Task: estimate the EAM (force field) result for Ti$_2$Ag (space group I4/mmm, #139) (ε_[110] = +1.5%, uniaxial) (remark: without LO-TO splitting).
Answer: top optical phonon 242 cm-1